DFT results

At the transition-state theory on HSE06-D3(BJ)//r2SCAN+rVV10 level, the reaction N-H* + HfCp(NMe2)3 → N-Hf(C5H5)(NMe2)2* + HNMe2 (HfCp(NMe2)3 = (cyclopentadienyl)tris(dimethylamido)hafnium) at a full inhibitor layer of octylphosphonic acid (bound by OctPO3H2 + NH2* → PC8H18O3* + NH3; 4.3 per nm²) on a-Si₃N₄ with 4.3 NH₂/nm² and 4.3 NH/nm² (at a gas pressure of 10 Pa, in a 1.16 nm² simulation cell) (remark: not checked against measurements; from a constrained structure, not a true saddle; its edge-sharing tetrahedra may be unusually reactive; one patch of a glass that a learned potential made; other bonds change too; the slab has a lower form; with estimated vibrations) shows a log10 of the surface reaction rate constant relative to the adsorbed state, k in s⁻¹, T = 250 °C of -130.7.
At the transition-state theory on optB88-vdW//r2SCAN+rVV10 level, the reaction O-H* + MoCl5 → O-MoCl4* + HCl on amorphous Si₂N₂O substrate exposing 1.7 NH₂, 3.4 OH and 3.4 NH sites per square nanometer (at a gas pressure of 10 Pa, in a 1.18 nm² simulation cell) (remark: r2SCAN+rVV10 missed its lab check on sticking probabilities; includes a surface proton's move; its edge-sharing tetrahedra may be unusually reactive; one patch of a glass that a learned potential made; the products lie above the transition state; the saddle may be that of another motion; the slab has a lower form) shows an Arrhenius activation energy of the reaction from the adsorbed state at 250 °C of 0.45 eV and a log10 of the surface reaction rate constant relative to the adsorbed state, k in s⁻¹, T = 250 °C of 9.8.
According to transition-state theory on ωB97M-V//r2SCAN+rVV10, diethylzinc adsorbed on a full inhibitor layer of (dimethylamino)trimethylsilane (bound by SiMe3(NMe2) + H* → SiC3H9* + C2H7N; 2.5 per nm²), less one molecule per cell, on OH-terminated amorphous HfO₂ (6.7 OH nm⁻²) (lateral cell area: 1.19 nm²) (remark: not checked against measurements; one patch of a glass that a learned potential made; with estimated vibrations) has an Arrhenius desorption activation energy of the intact molecule at 250 °C of 1.04 eV, a log10 of the molecular desorption rate constant in s⁻¹ at 150 °C of 5.7, a log10 of the molecular desorption rate constant in s⁻¹ at 250 °C of 8.1 and a log10 of the molecular desorption rate constant in s⁻¹ at 350 °C of 9.6.
At the r2SCAN+rVV10 level, the reaction [C4H9S]* + HfCl4 → Cl* + [C4H9S]HfCl3 at a full inhibitor layer of butanethiol (bound by BuSH → C4H9S* + ½ H2; 6.5 per nm²) on pristine NiAl(110) (lateral cell area: 0.92 nm²) (remark: not checked against measurements; a higher saddle may lie on the way; an inhibitor lifts off the surface, over an unknown barrier; an unconfirmed saddle) shows an ETS − E(separated reactants) of 1.19 eV and an activation barrier relative to the adsorbed state of 1.51 eV.
At the rev-vdW-DF2//r2SCAN+rVV10 level, the reaction Mo(CO)6 → Mo(CO)5* + CO* at a full inhibitor layer of ethanol (bound by EtOH → C2H5O* + ½ H2; 6.7 per nm²) on bare TiN(100) (1.78 nm² cell) (remark: not checked against measurements; from a constrained structure, not a true saddle; its electronic state is in doubt) shows an activation barrier relative to the adsorbed state of 2.04 eV.
According to r2SCAN+rVV10, the reaction Al(iBu)3 → AlC8H18* + C4H8* + H* (in which further bonds part too; Al(iBu)3 = triisobutylaluminium) on bare Cu(111) slab (lateral cell area: 1.48 nm²) (remark: not checked against measurements; other bonds change too) has a reaction energy before product desorption, relative to the separated reactants, with the surface annealed of -2.01 eV.
At the transition-state theory on optB88-vdW//r2SCAN+rVV10 level, the reaction HfCp2Cl2 → Hf(C5H5)2Cl* + Cl* (HfCp2Cl2 = dichlorobis(cyclopentadienyl)hafnium) on bare Co(0001) (0.84 nm² cell, gas at 10 Pa) (remark: r2SCAN+rVV10 missed its lab check on sticking probabilities; a higher saddle may lie on the way; crowded by its periodic images; the adsorbed molecule has a nearly broken bond) shows a log10 of the surface reaction rate constant relative to the adsorbed state, k in s⁻¹, T = 250 °C of 10.8.
According to transition-state theory on r2SCAN+rVV10, the reaction Hf(NMe2)4 → C8H23HfN4* + H* (by C-H scission; Hf(NMe2)4 = tetrakis(dimethylamido)hafnium) at a full inhibitor layer of CF3C2H4SH (bound by CF3C2H4SH → C3H4SF3* + ½ H2; 6.1 per nm²), less one molecule per cell, on bare W(110) slab (at a gas pressure of 10 Pa, in a 1.48 nm² simulation cell) (remark: not checked against measurements; the reference layer relaxed to a lower form; with estimated vibrations) has an Arrhenius activation energy of the reaction from the adsorbed state at 250 °C of 2.30 eV, a log10(A / s⁻¹) for the reaction from the adsorbed state at 250 °C of 8.5, a log10 of the surface reaction rate constant relative to the adsorbed state, k in s⁻¹, T = 250 °C of -13.6, a log10 of the reverse rate constant in s⁻¹ at 250 °C of -2.9 and a log10 of the reactive uptake coefficient at 250 °C of -27.7.
According to ωB97M-V//r2SCAN+rVV10, the reaction O-H* + Ir(MeCp)(chd) → O-Ir(chd)* + MeCpH (Ir(MeCp)(chd) = (1,3-cyclohexadiene)(methylcyclopentadienyl)iridium) at a full inhibitor layer of (dimethylamino)trimethylsilane (bound by SiMe3(NMe2) + H* → SiC3H9* + C2H7N; 0.7 per nm²) on methylated a-SiO₂ (SiOCH model) with 2.8 Si-CH₃ and 1.4 OH per nm² (lateral cell area: 1.45 nm²) (remark: not checked against measurements; one patch of a glass that a learned potential made; the slab may have a lower form) has an ETS − E(separated reactants) of 1.43 eV, an activation barrier relative to the adsorbed state of 2.19 eV, a shift of the transition-state energy by the inhibitor, inhibited less uninhibited surface, each at its best site of 0.41 eV, an E(adsorbed products) − E(separated reactants) of 0.64 eV and an energy of the separated products relative to the separated reactants of 1.85 eV.
At the transition-state theory on r2SCAN+rVV10 level, the reaction Hf(NMe2)4 → Hf(NMe2)3* + NMe2* (Hf(NMe2)4 = tetrakis(dimethylamido)hafnium) at a full inhibitor layer of aniline (bound by aniline → aniline*; 0.9 per nm²) on amorphous Al₂O₃ surface with 7.2 F atoms per nm² (at a gas pressure of 10 Pa, in a 1.11 nm² simulation cell) (remark: not checked against measurements; from a constrained structure, not a true saddle; in the adsorbed product the ligand only bridges to the surface; no saddle was found; one patch of a glass that a learned potential made; the product can fall back, so it assumes a further step that takes 1 s; the slab has a lower form; with estimated vibrations) shows a log10(r_net / s⁻¹) per site at 150 °C, competing reactions neglected of 3.7, a log10(r_net / s⁻¹) per site at 250 °C, competing reactions neglected of 1.1 and a log10(r_net / s⁻¹) per site at 350 °C, competing reactions neglected of -1.9.
At the RPBE//r2SCAN+rVV10 level, the reaction RuCp2 → C10H9Ru* + H* (by C-H scission; RuCp2 = bis(cyclopentadienyl)ruthenium) on uncovered WC(0001) terminated by W (lateral cell area: 0.88 nm²) (remark: r2SCAN+rVV10 missed its lab check on barriers; a lower, reacted state exists; the adsorbed molecule has a nearly broken bond; the saddle may be that of another motion) shows an activation barrier relative to the adsorbed state of 0.46 eV.
At the r2SCAN+rVV10 level, the reaction O-[C3H9Si]* + HfCl4 → O-HfCl3* + [C3H9Si]Cl at a full inhibitor layer of (dimethylamino)trimethylsilane (bound by SiMe3(NMe2) + H* → SiC3H9* + C2H7N; 2.8 per nm²), less one molecule per cell, on hydroxylated wz-ZnO(0001) slab with a bridging OH surface density of 5.6 nm⁻² (lateral cell area: 1.44 nm²) (remark: not checked against measurements; an unconfirmed saddle; the polar slab has an unscreened field) shows an ETS − E(separated reactants) of -1.23 eV and an activation barrier relative to the adsorbed state of 2.35 eV.
According to transition-state theory on r2SCAN+rVV10, the reaction HfCp2Me2 → C12H15Hf* + H* (by C-H scission; HfCp2Me2 = bis(cyclopentadienyl)dimethylhafnium) on bare Mo(110) slab (at a gas pressure of 10 Pa, in a 1.12 nm² simulation cell) (remark: this method missed its lab check on sticking probabilities; a lower path may exist; other bonds change too; the adsorbed molecule has a nearly broken bond; the saddle may be that of another motion; with estimated vibrations) has a log10(A / s⁻¹) for the reaction from the adsorbed state at 250 °C of 12.2 and a log10 of the surface reaction rate constant relative to the adsorbed state, k in s⁻¹, T = 250 °C of 1.6.
According to r2SCAN+rVV10, the reaction Si-H* + Ru(tmm)(CO)3 → Si-Ru(CO)3(tmm·H)* (Ru(tmm)(CO)3 = tricarbonyl(trimethylenemethane)ruthenium) on 4H-SiC(0001) surface with each outermost Si atom capped by a single H (lateral cell area: 0.98 nm²) (remark: this method missed its lab check on barriers; on the hexagonally stacked one of this polytype's two terraces) has an activation barrier relative to the adsorbed state of 2.13 eV and an ETS − E(separated reactants) of 1.80 eV.
According to optB88-vdW//r2SCAN+rVV10, the reaction Hf(NMe2)4 → Hf(NMe2)3* + NMe2* (Hf(NMe2)4 = tetrakis(dimethylamido)hafnium) at a full inhibitor layer of butylsilane (bound by SiH3(nBu) → SiC4H10* + H2; 6.3 per nm²) on bare Ru(0001) slab (lateral cell area: 1.57 nm²) (remark: not checked against measurements; a surface atom is drawn up, over an unknown barrier; from a constrained structure, not a true saddle; its electronic state is in doubt; the inhibitors move aside, over an unknown barrier; the reference layer relaxed to a lower form) has an ETS − E(separated reactants) of 6.23 eV, an activation barrier relative to the adsorbed state of 7.10 eV and a shift of the transition-state energy by the inhibitor, inhibited less uninhibited surface, each at its best site of 8.79 eV.
At the rev-vdW-DF2//r2SCAN+rVV10 level, the reaction MoF5* + H2 → MoHF4* + HF on Cu₂O(100) with 5.6 μ-OH/nm² (a copper native-oxide model) bearing the O-MoF₅* product of O-H* + MoF₆ → O-MoF₅* + HF (lateral cell area: 1.43 nm²) (remark: not checked against measurements; a lower path may exist; a spin crossing wasn't calculated; the precursor's own reaction is doubtful; the saddle covers only part of the step) shows an activation barrier relative to the adsorbed state of 1.28 eV and an ETS − E(separated reactants) of 1.23 eV.
According to rev-vdW-DF2//r2SCAN+rVV10, the reaction PH2(tBu) → PH(tBu)* + H* (PH2(tBu) = (tert-butyl)phosphine) on Cl-terminated Si₀.₅Ge₀.₅(100)-(2×1) (one Cl per dimer atom) (lateral cell area: 1.22 nm²) (remark: not checked against measurements; one random arrangement of the alloy) has an E(adsorbed products) − E(separated reactants) of 0.28 eV.
According to optB88-vdW//r2SCAN+rVV10, the reaction O-H* + Hf(MeCp)2Me(OMe) → O-Hf(MeCp)2Me* + MeOH (Hf(MeCp)2Me(OMe) = methoxo(methyl)bis(methylcyclopentadienyl)hafnium) on (OH + H)/Si(100)-(2×1) (1 OH and 1 H per dimer, all OH on the same side of the row) (lateral cell area: 1.18 nm²) (remark: r2SCAN+rVV10 missed its lab check on barriers) has an activation barrier relative to the adsorbed state of 0.48 eV and an ETS − E(separated reactants) of -0.74 eV.
According to rev-vdW-DF2//r2SCAN+rVV10, the reaction O-H* + Hf(NMe2)4 → O-Hf(NMe2)3* + HNMe2 (Hf(NMe2)4 = tetrakis(dimethylamido)hafnium) at a full inhibitor layer of butylphosphonic acid (bound by BuPO3H2 + OH* → PC4H10O3* + H2O; 1.4 per nm²), less one molecule per cell, on amorphous WO₃ with an OH density of 4.1 nm⁻², as a model of native W oxide (lateral cell area: 1.46 nm²) (remark: not checked against measurements; may be too low, as electrons probably enter the slab's coarsely sampled conduction band; one patch of a glass that a learned potential made) has an E(adsorbed products) − E(separated reactants) of -2.11 eV and an energy of the separated products relative to the separated reactants of -1.58 eV.
At the transition-state theory on HSE06-D3(BJ)//r2SCAN+rVV10 level, tricarbonyl(trimethylenemethane)ruthenium adsorbed on a full inhibitor layer of butanethiol (bound by BuSH + OH* → C4H9S* + H2O; 4.1 per nm²), less one molecule per cell, on amorphous MoO₃ with 4.1 OH/nm² (model of the native oxide on Mo) (lateral cell area: 1.46 nm²) (remark: not checked against measurements; one patch of a glass that a learned potential made; with estimated vibrations) shows an Arrhenius desorption activation energy of the intact molecule at 250 °C of 0.60 eV, a log10 of the molecular desorption rate constant in s⁻¹ at 150 °C of 10.4, a log10 of the molecular desorption rate constant in s⁻¹ at 250 °C of 11.8 and a log10 of the molecular desorption rate constant in s⁻¹ at 350 °C of 12.7.
At the transition-state theory on rev-vdW-DF2//r2SCAN+rVV10 level, the reaction MoCl5 → MoCl4* + Cl* at a full inhibitor layer of (dimethylamino)trimethylsilane (bound by SiMe3(NMe2) → SiC5H14N* + ½ H2; 2.0 per nm²) on bare Rh(111) slab (at a gas pressure of 10 Pa, in a 0.99 nm² simulation cell) (remark: not checked against measurements; an unconfirmed saddle; its electronic state is in doubt; r2SCAN+rVV10's magnetism here may be an artefact; the inhibitors move aside, over an unknown barrier; with estimated vibrations) shows an Arrhenius activation energy of the reaction from the adsorbed state at 400 °C of 0.39 eV, a log10 of the surface reaction rate constant relative to the adsorbed state, k in s⁻¹, T = 400 °C of 10.3, a log10 of the reverse rate constant in s⁻¹ at 400 °C of 13.0 and a log10 of the forward turnover frequency in s⁻¹ at 400 °C, neglecting the reverse reaction of 4.1.
According to transition-state theory on r2SCAN+rVV10, the reaction Ru(PhEt)(Et-chd·H)* + H2 → RuH(PhEt)* + Et-chd·H2 on hydroxylated monoclinic ZrO2(-111), with 4.5 bridging OH per nm², carrying the product of O-H* + Ru(PhEt)(Et-chd) → O-Ru(PhEt)(Et-chd·H)* (at a gas pressure of 10 Pa, in a 1.33 nm² simulation cell) (remark: not checked against measurements; a lower path may exist; its electronic state is in doubt; the saddle may be that of another motion; with estimated vibrations) has a log10(r_net / s⁻¹) per site at 150 °C, competing reactions neglected of -10.1, a log10(r_net / s⁻¹) per site at 250 °C, competing reactions neglected of -7.2, a log10(r_net / s⁻¹) per site at 350 °C, competing reactions neglected of -5.3 and a log10(r_net / s⁻¹) per site at 450 °C, competing reactions neglected of -3.8.
At the transition-state theory on rev-vdW-DF2//r2SCAN+rVV10 level, the reaction Ru(EtCp)2 → C14H17Ru* + H* (by C-H scission, with the H going to the surface's N; Ru(EtCp)2 = bis(ethylcyclopentadienyl)ruthenium) on bare tetragonal W2N(001), of the β-Mo2N type (1.46 nm² cell, gas at 10 Pa) (remark: this method missed its lab check on sticking probabilities; crowded by its periodic images; its electronic state is in doubt; the adsorbed molecule has a nearly broken bond; the product can fall back, so it assumes a further step that takes 1 s; the slab has a lower form; with estimated vibrations) shows a log10(r_net / s⁻¹) per site at 150 °C, competing reactions neglected of -12.7, a log10(r_net / s⁻¹) per site at 250 °C, competing reactions neglected of -10.2, a log10(r_net / s⁻¹) per site at 350 °C, competing reactions neglected of -8.5 and a log10(r_net / s⁻¹) per site at 450 °C, competing reactions neglected of -7.3.